Simulation summary

Compound	Space group	Functional	Remark	Highest Γ-point phonon frequency [cm^-1]
Zr6PtPd	Pm-3	MACE-MPA-0 (machine-learned potential)	without LO-TO splitting	177